Simulation summary

compound	space group	system	method	remark	result
HfZrO$_{4}$ (hafnium zirconium oxide)	No. 7	$\mathrm{Ti_{Hf}}$, net spin moment: 1 μB for charge -1, 2 μB for charge -2	HSE06	the host also self-traps holes; such values missed their lab check	PL FWHM (0 K, hole capture, initial charge -2) 0.57 eV
HfO$_{2}$ (amorphous, 6.7 surface OH per nm²)	-	C atom (in C12H33HfN4; bonded to 2 H, N and C; C-N 1.48 Å, C-C 1.51 Å) of reacted Hf(NEtMe)4 (turned into C12H33HfN4 (with H from the slab, on O)), coverage = 0.42/nm2	PBEsol ΔSCF on r²SCAN+rVV10 geometries	not checked against measurements; one small patch, and a learned potential made the glass; other products may be lower	shift in C 1s core binding energy relative to carbon attached to 2 H, N and another C in Hf(NMeEt)4 gas -0.46 eV
Si–O bond-breaking reaction in the etching of SiO$_{2}$ by aqueous HF$_{2}$⁻ with NH$_{4}$⁺, modeled by the Si(OSiH$_{3}$)$_{3}$-OSiH$_{3}$ cluster	-	associative route in 1 M pre-associated etchant with 3 extra explicit solvent waters	ωB97M-V/C-PCM//B3LYP-D4	this method missed its lab check	Gibbs energy of activation at 25 °C taken as the largest increase from the reactants or any preceding minimum 69.2 kJ mol⁻¹; log10 of the Eyring rate constant per bond (s⁻¹) at 25 °C and 1 M preassociated etchant 0.7
In-Zn-O in the amorphous phase (In:Zn at. ratio 1:3)	-	O atom (bonded to 2 In and 2 Zn; 3.70 Å from the defect) at an O vacancy (charge 0; the missing O was bonded to 2 In and 1 Zn; nearest metals In at 2.0 Å, In at 2.1 Å, Zn at 2.6 Å, Zn at 2.8 Å and Zn at 3.4 Å)	r²SCAN	not checked against measurements; a learned potential made the glass; it may ionize in a larger cell; with the core hole its sign may differ	O 1s binding energy shift without final-state effects, relative to the O average in the defect-free film 0.46 eV; initial-state contribution to the O 1s binding energy shift, referenced to the same atom with no defect present -0.07 eV
In-Zn-O in the amorphous phase (In:Zn at. ratio 5:1)	-	O atom (bonded to 4 In; 3.00 Å from the defect) at an O vacancy holding one H (charge -1; as H on metal; the missing O was bonded to 3 In; nearest metals In at 1.9 Å, In at 2.0 Å, In at 3.4 Å, In at 3.5 Å and Zn at 3.5 Å)	r²SCAN	such values missed their lab check; a learned potential made the glass; it may ionize in a larger cell; metals trap two of the electrons, and in HSE06 such forms are almost never as stable as charge +1	¹⁷O QCC (C_Q) -2.59 MHz; asymmetry η$_{Q}$ of the quadrupole coupling tensor 0.27
Si$_{3}$H$_{8}$* → SiH$_{3}$SiH$_{2}$* + SiH$_{3}$* on tetragonal MoSi$_{2}$(112) (Si-terminated) with 5.6 I/nm² preadsorbed	-	slab cell with a surface area of 1.24 nm²	harmonic transition-state theory on optB88-vdW//rev-vdW-DF2	the same calculation in rev-vdW-DF2 missed its lab check on clean surfaces' barriers; the surface itself rearranges; the barrier may be far too high, as the path may not begin at the reactant's lowest pose; the layer rearranges into a higher form than its reference, and a lower one may exist; the search may have missed a lower arrangement of the layer; only an estimate, as no saddle converged	200 °C forward rate constant, log10(k/s⁻¹) -17.0; 300 °C forward rate constant, log10(k/s⁻¹) -12.2; 400 °C forward rate constant, log10(k/s⁻¹) -8.8
InGaZnO$_{4}$ in the amorphous state	-	reaction Ga-O + HBr → Ga-Br + H-O of one molecule with one Ga-O bond, at one 2 Å bond between the attacked Ga (bonded to 5 O) and the leaving O (bonded to 2 Ga and 2 In, at 93°, 100° and 121° to the bond), selected for its low transition state	PBE0-D3(BJ) on r²SCAN+rVV10 geometries	a learned potential made the glass; the molecule falls apart with no barrier; the attacked bond doesn't fully break	computed zone-center band gap of the reacted supercell 3.17 eV
interstitial H near the SiO$_{2}$/Ge(001) interface	-	4.2 Å into Ge from interface 2, 2 Ge bonds at q = +1, 1 Ge bonds at q = -1	HISS	one site in one model; its depth differs with its charge; the same calculation in HSE06 missed its lab check	U_eff (q = 0) 0.07 eV
zinc-blende GaAs	F-43m	Te on As's site next to a vacancy of As, net spin 0 μB at charge +2 and 1 μB at charge +1	r²SCAN	one charge is never the lowest (negative U)	mass-weighted lattice relaxation ΔQ between the +2 and +1 charge states 6.08 amu^½ Å; ΔR$_{max}$ between charge states +2 and +1 0.63 Å
In-Zn-O in the amorphous phase (In:Zn at. ratio 1:2)	-	O atom (neighbours Zn at 1.95 Å (which has 4 O), Zn at 1.97 Å (4 O), In at 2.17 Å (5 O), In at 2.48 Å (6 O)), pristine structure from quench run 6, 1 eV line broadening, absolute energy scale set by the measured peak of ZnO	r²SCAN with half a core hole	not checked against measurements; a learned potential made the glass	X-ray absorption cross-section σ at O K-edge peak 1 of 2 0.94 Mb; O K-edge XAS peak cross-section (peak 2 of 2) 0.94 Mb
Mo(N(CH3)2)4 adsorbed on Mo(321) precovered with 10.8 NH per nm²	-	slab cell with a surface area of 1.67 nm²	RPBE//rev-vdW-DF2	the same calculation in rev-vdW-DF2 missed its lab check on clean surfaces	energy of adsorption (negative = exothermic) 0.37 eV
wurtzite ZnO	P63mc	Ag on Zn's site next to Ga on Zn's site, charge +1, spin 1/2, about C1 symmetry, nucleus: Zn with 4 O at 1.96 to 1.99 Å, 3.07 Å from the atom with the most spin	r²SCAN on HSE06 geometries	the isotropic part lacks core polarization	⁶⁷Zn isotropic hyperfine interaction A$_{iso}$ -6.75 MHz; axial hyperfine parameter b(⁶⁷Zn) (where A∥ = a + 2b) 1.14 MHz
TiSi	Pnma	Cu migration by the vacancy mechanism, on Ti's site, paired with a vacancy of Ti, axes b < c < a	PBEsol on r²SCAN geometries	the same calculation in r2SCAN missed its lab check	diffusion activation energy at constant vacancy concentration 2.91 eV
c-[CCH$_{2}$CH$_{2}$CHCHCH$_{2}$CHCH]* + O* → c-[CCH$_{2}$CH$_{2}$CHCCH$_{2}$CHCH]* + OH* on Rh(100)	-	-	harmonic transition-state theory on r²SCAN+rVV10//rev-vdW-DF2	the same calculation in rev-vdW-DF2 missed its lab check on barriers	log10 of the forward rate coefficient in s⁻¹ per surface site at 200 °C, for unit coverages of the reactants 0.7; log10 of the forward rate coefficient in s⁻¹ per surface site at 300 °C, for unit coverages of the reactants 2.9; log10 of the forward rate coefficient in s⁻¹ per surface site at 400 °C, for unit coverages of the reactants 4.4; base-10 logarithm of the per-site reverse rate constant in s⁻¹ at 300 °C and unit coverages 0.7
Si$_{0.5}$Ge$_{0.5}$(100)-(2×1) with one H on each dimer atom, then O added at 1.6 per nm²	-	recoil ejection of SiH from the surface, outward normal kick, whole SiH moiety, anchored by 2 Si-Ge and 1 Si-O bonds, Si 1.36 Å below the highest atom, 1.22 nm² cell, 0 K	HSE06 on r²SCAN geometries	not checked against measurements	rigid separation energy of neutral SiH from the surface (no atoms relaxed) 8.33 eV
otherwise H-covered Si(111)	-	band of the Si-Si stretch of SiH2 bonded to two Si (mixed with the Si-Si stretch of SiH3 bonded to Si; one mode per cell) at the reacting site after the step Si2H6(g) → Si2H5* + H* (at two neighbouring top atoms (bare Si and bare Si)), 1.2 nm² cell	GGA-PBEsol	the product may have lower forms	vibrational frequency in the harmonic approximation 464 cm^-1
Os	No. 194	stretched along [10$\bar{1}$0], otherwise unconstrained	r²SCAN	-	minimum acoustic wave modulus ρv_min² (10% strain in tension) 114.4 GPa; minimum acoustic wave modulus ρv_min² (12.5% strain in tension) 78.9 GPa
Ir(cod) adsorbed on Ir(100)	-	cod: 1,5-cyclooctadiene	optB88-vdW//rev-vdW-DF2	the same calculation in rev-vdW-DF2 missed its lab check	E$_{form}$ (ref. Ir(s), CH$_{4}$(g), H$_{2}$(g)) 5.64 eV
SiH$_{3}$ adsorbate on the Si termination of Mo$_{3}$Si(110) with an existing PF$_{3}$ adlayer (3.7 PF$_{3}$ nm⁻²)	-	slab cell with a surface area of 1.35 nm²	rev-vdW-DF2	-	closest Si(ads)–Mo(surf) contact 2.53 Å; d$_{min}$(Si_ads-Si_surf) 2.56 Å; closest H(ads)–Mo(surf) contact 1.78 Å; longest intra-adsorbate Si-H bond length 1.84 Å
monoclinic ZrO2	P21/c	Cd on Zr's site, net spin 1 μB at charge +1 and 0 μB at charge 0	HSE06	the same atoms are lower as another defect; such energies were too low in their lab check	vertical PL energy, conduction band electron captured by the defect at q = +1 3.33 eV
MoC	P-6m2	Bi on C's site	optB86b-vdW on r²SCAN geometries	not checked against measurements	solution energy of Bi relative to bulk Bi and diamond 9.80 eV
adlayer of atomic Cu on Al/Cu-terminated η2-CuAl(001) (axes b < c < a)	-	slab cell with a surface area of 1.23 nm²	optB88-vdW//rev-vdW-DF2	not checked against measurements; lies above a mixture of thinner and denser layers in rev-vdW-DF2	average formation energy per adsorbate at a coverage of 2.4 nm⁻², relative to bulk Cu 0.10 eV; average formation energy per adsorbate at a coverage of 4.1 nm⁻², relative to bulk Cu 0.07 eV; average formation energy per adsorbate at a coverage of 10.6 nm⁻², relative to bulk Cu 0.07 eV; average formation energy per adsorbate at a coverage of 12.2 nm⁻², relative to bulk Cu 0.08 eV; average formation energy per adsorbate at a coverage of 14.6 nm⁻², relative to bulk Cu 0.09 eV; average formation energy per adsorbate at a coverage of 16.2 nm⁻², relative to bulk Cu 0.10 eV
the reaction AlH(CH3)2* → AlH(CH3)* + CH3* on Al-terminated RuAl(100) precovered with 13.0 F per nm²	-	1.07 nm² cell	rev-vdW-DF2	the barrier may be too high, as the path starts above the reactants' lowest state; the saddle has no imaginary mode on a rigid slab; the surface itself rearranges; the layer rearranges into a higher form than its reference, and a lower one may exist; the saddle is mainly another motion than the bond's breaking	Al–C distance in the transition state, breaking bond 3.13 Å; net Bader charge of the adsorbate at the transition state 0.27 e; ΔZPE‡ (forward) 0.05 eV
α-cristobalite SiO$_{2}$(101) slab bearing 4.9 single silanols (≡Si-OH) per square nanometer of surface	-	band of the O-H stretch of weakly hydrogen-bonded OH bonded to Si (2 modes per cell) at the reacting site after the step O-H* + HfCl4 → O-HfCl3* + HCl, 1.6 nm² per periodic cell	rev-vdW-DF2	such values missed their lab check in r2SCAN+rVV10; the product may have lower forms	intensity-weighted average harmonic wavenumber 3644 cm^-1
Ru diffusion along the coincidence interface of Ir(111) with Ti-terminated TiN(111)	-	matched at 16:13 surface cells, rotated by 13.9°, TiN strained by 0.8% and 0.8%	RPBE	the same calculation in r2SCAN missed its lab check; an idealized interface; metastable, as the host can rebuild around the defect	activation energy for diffusion along [$\bar{1}$01] (including any defect formation energy) 3.79 eV; activation energy for diffusion along [1$\bar{2}$1] (including any defect formation energy) 3.79 eV
Ru	No. 225	stretched along [111] with all other stress components relaxed to a constant 8 GPa hydrostatic pressure, stress and strain in excess of their hydrostatic values	RPBE	-	Cauchy stress at 1% tensile strain 5.81 GPa; Cauchy stress at 2.5% tensile strain 14.0 GPa
β-Ga2O3	C2/m	Li on Ga's site next to S on O's site, charge +2, on the Ga site with 6 O at 1.94 to 2.07 Å and the O site with 4 Ga at 1.87 to 2.07 Å, atom: O with 1 S at 1.60 Å and 1 Ga at 1.92 Å, 1.6 Å from the defect	r²SCAN ΔSCF	such values missed their lab check	O 1s binding energy shift with respect to the corresponding site in the pristine bulk 2.57 eV; O 1s core-level shift with respect to the site-averaged pristine bulk value 2.34 eV; initial-state contribution to the O 1s core-level shift relative to the same site in the perfect crystal 2.55 eV; screening contribution to the O 1s binding-energy shift with respect to the corresponding site in the pristine crystal 0.02 eV
clean TiN(100)	-	Hf atom (in C4H12HfN2; bonded to 2 N, and to N of the surface) of the adsorbed product of the step Hf(NMe2)3* → Hf(NMe2)2* + NMe2* (earlier: Hf(NMe2)4 dissociates at its bond to NMe2), coverage = 0.86/nm2	r²SCAN on r²SCAN+rVV10 geometries	the program warned about the relaxation's electronic state; the product may have lower forms	net Bader charge of the hafnium atom in the ground state 1.52 e; Hf Bader charge (core-hole state, incl. hole charge) 1.22 e; Bader electron gain ΔN of the adsorbate in response to core ionization (overestimates the transferred charge) 1.15
GaAs:Hg (F-43m, N_Hg = 3.4×10²⁰ cm⁻³, 1.56% of Ga sites)	-	periodically repeated neutral dopants, lattice constants fixed at the undoped r2SCAN values, no SOC	r²SCAN	the same calculation in HSE06 missed its lab check	shift of the absorption onset to higher energy on adding as many holes to the rigid bands of the undoped host 0.284 eV; conductivity effective mass of the undoped host with the same number of holes in the rigid-band model 0.396 m_e; unscreened Drude plasma frequency of the pure host with equivalent rigid-band hole doping 1.09 eV
clean AlN(10$\bar{1}$0) surface	-	ordered monolayer of the carboxylic acid C13H10O2 (R-COOH → RCOO* + H*, R = biphenyl-4-yl, H* on a surface anion), packing density 2.59 molecules/nm², 2 per supercell	rev-vdW-DF2	this kind of calculation missed its lab check	z$_{max}$(molecules) − z$_{max}$(uncoated surface), excluding H atoms 7.2 Å
the gas-phase dissociative electron attachment e⁻ + RhCp(CO)(thf) → RhCp(CO)⁻ + THF	-	thf: tetrahydrofuran	r²SCAN-D4//ωB97X-D3(BJ)	not checked against measurements	E$_{th}$ (thermochemical, 0 K) -0.58 eV
In$_{2}$O$_{3}$ in the amorphous state	-	In atom (bonded to 6 O; 3.51 Å from the defect) at an O vacancy (charge +2; the missing O was bonded to 4 In; nearest metals In at 2.1 Å, In at 2.3 Å, In at 2.6 Å, In at 2.7 Å and In at 3.3 Å)	LAK on r²SCAN geometries	such values missed their lab check, which had only other elements; a learned potential made the glass	C_Q(¹¹⁵In) 146 MHz